* Ga2ZnSe2S2 (C2, monoclinic): SCAN+rVV10 (remark: doubtful: it includes the strain energy of another functional's geometry) E_mix (ref. ZnGa2Se4 and ZnGa2S4, both I-42m) 5.217 meV atom⁻¹